DFT results

We ran DFT (PBEsol) on the band of the bend of OH bonded to Si (mixed with the motion of the slab's own bonds; one mode per cell) at the reacting site before the step O-HfCl3* + H → O-HfCl2* + HCl (earlier: HfCl4 binds at O-H and loses Cl as HCl) on (101) surface of α-cristobalite SiO2 with 4.9 Q³ silanols/nm² (simulation cell of 1.6 nm²) (remark: not checked against measurements; less sure, as it couples to atoms that were held) and found that its infrared band strength per cell for out-of-plane polarisation is 41 km/mol.
We ran r²SCAN on r²SCAN+rVV10 geometries on a substrate-free HfO2 film with a thickness of 8 cation layers, cut parallel to the (011) plane of the polar Pca21 crystal (polar direction c, 37 Å² surface cell with 1 H⁺ attached to the negative face and 1 Cl⁻ to the positive face) (remark: not checked against measurements; the bare film is only metastable) and found that its energy of reaction of the pristine film with HCl, per charge pair formed on its faces (negative if exothermic) is -3.365 eV.
When interstitial O near the interface of amorphous ZrO2 on amorphous Al2O3 (3.2 Å into the amorphous ZrO2 from interface 2, bonded to 2 O at charge +2, bonded to 3 Zr at charge -2) is calculated with TASK (remark: one site in one model; the glass itself may hold the carrier; the same calculation in HSE06 missed its lab check), the Et − Ev (+1/0), a-ZrO2 is 0.09 eV.
We ran LAK ΔSCF on r²SCAN geometries on an O atom (neighbours In at 2.11 Å (which has 5 O), In at 2.14 Å (5 O), In at 2.20 Å (5 O); 3.22 Å from the defect) at an O vacancy (charge +2; the missing O was bonded to 3 In; nearest metals In at 2.3 Å, In at 2.5 Å, In at 3.0 Å, In at 3.6 Å and In at 3.7 Å) in In-Zn-O in the amorphous phase (In:Zn at. ratio 5:1) (remark: not checked against measurements; a learned potential made the glass; includes a lasting rearrangement of the glass; without the cell's charged background, about 0.2 eV higher per unit of positive charge) and found that its oxygen 1s core-level binding energy minus its mean value in the film without defects is -0.07 eV.
When a Ge–vacancy defect pair (Ge_Al–Vac_O) in α-aluminum oxide (total spin moment of 0 μB in the +3 charge state and 1 μB in the +2 charge state, with a metastable structure in the +3 charge state) is calculated with HSE06 hybrid DFT (remark: one charge is never the lowest (negative U); the pair isn't bound at some charges; such barriers missed their lab check, and real ones can be far lower), the hole capture barrier Eb (classical, CCD, initial charge state q = +2) is 0.07 eV and the non-radiative hole-capture barrier by Marcus theory, starting from charge state +2 is 0.05 eV.
When an O atom (bonded to 3 In and 1 Zn; 2.95 Å from the defect) at interstitial H (charge -1; as H on metal; nearest metals Zn at 1.6 Å, In at 2.0 Å, In at 2.7 Å, Zn at 2.7 Å and Zn at 2.8 Å) in In-Zn-O in the amorphous phase (In:Zn at. ratio 1:1) is calculated with r2SCAN meta-GGA (remark: such values missed their lab check; a learned potential made the glass; usually not the lowest form at this charge; includes a lasting rearrangement of the glass), the NQCC C_Q for ¹⁷O is -2.33 MHz and the η (EFG) is 0.26.
When W_Ga-H complex near the a-Al2O3/a-InGa3Zn2O8 interface (distance from interface 1 into the amorphous InGa3Zn2O8: 6.4 Å) is calculated with r2SCAN meta-GGA (remark: one site in one model; includes a wider rearrangement of the stack; an unsure charge correction; not checked against measurements), the reaction energy of passivation with H2 as the atomic reservoir, EF at midgap of amorphous InGa3Zn2O8 (negative if exothermic) is -1.81 eV.
We ran ωB97M-V/SMD//B3LYP-D4 on the reaction between H2O2 and In(OH)2(NHInF(OH)(H2O))(H2O) in water yielding InF(OH)(OOH)(H2O) and In(OH)2(NH2)(H2O) (pure water as a continuum only, non-dissociated solutes at 1 mol/L) (remark: checked against only a few measurements) and found that its Gibbs free energy change for the reaction at 25 °C is 20.6 kJ/mol and its ΔE_rxn (electronic) is 30.9 kJ/mol.